First-principles data

unsupported 6-cation-layer HfO2 (001) slab cleaved from the monoclinic P21/c phase, 2×1 cell, bare, doped with 2 La for Hf and 1 O vacancy per 53 Å² cell, dopants in the outermost cation layer by one-shot HSE06 on r2SCAN+rVV10 orbitals and geometries (remark: the same calculation in r2SCAN+rVV10 missed its lab check; includes a lasting rearrangement of the host; the doped film is only metastable with the dopants in the middle) => La segregation energy with respect to the middle of the slab (negative values favour segregation) -1.835 eV per La